N(CH3)2 adsorbed on Ir(111) precovered with 9.7 F per nm², 1.03 nm² cell; rev-vdW-DF2; shortest bond from adsorbate N to surface Ir 2.12 Å; longest C-H bond length within the adsorbate 1.14 Å; C-N bond length within the adsorbate 1.47 Å